Calculations on a Ga atom (with a share of the trapped electrons; neighbours O at 1.89, 1.89 and 1.94 Å; nearest metal Ga at 2.43 Å; 1.22 Å from the defect) at an O vacancy holding one H (charge -1; as H on metal; the missing O was bonded to 3 Ga; nearest metals Ga at 1.2 Å, Ga at 1.8 Å, Ga at 2.8 Å, Ga at 2.9 Å and Zn at 3.5 Å) in gallium zinc oxide (amorphous, 2 Ga per 1 Zn) with LAK ΔSCF on r2SCAN geometries (remark: not checked against measurements; a learned potential made the glass; metals trap two of the electrons; without the cell's charged background, about 0.2 eV higher per unit of positive charge) yield a Ga 2p XPS binding energy shift vs. the mean over Ga atoms in the defect-free film of -0.48 eV.

Calculations on a Ga atom (neighbours O at 1.88, 1.90, 1.94 and 1.97 Å; H at 1.74 Å; nearest metal Ga at 2.93 Å; 1.74 Å from the defect) at an O vacancy holding two H (charge 0; as two H on metals; the missing O was bonded to 3 Ga; nearest metals Ga at 1.7 Å, Ga at 1.9 Å, Ga at 2.1 Å, Zn at 2.9 Å and Ga at 3.0 Å) in gallium zinc oxide (amorphous, 5 Ga per 1 Zn) with LAK ΔSCF on r2SCAN geometries (remark: not checked against measurements; a learned potential made the glass) yield a Ga 2p XPS binding energy shift vs. the mean over Ga atoms in the defect-free film of 0.01 eV.

With LAK ΔSCF on r2SCAN geometries, we obtain for a Ga atom (neighbours O at 1.81, 1.81, 1.84 and 1.87 Å; nearest metal Zn at 2.81 Å) in amorphous Ga-Zn oxide (Ga:Zn = 1:1) (defect-free, quenched sample 8) (remark: not checked against measurements; a learned potential made the glass) a Ga 2p XPS binding energy shift vs. the mean over Ga atoms in the defect-free film of -0.13 eV.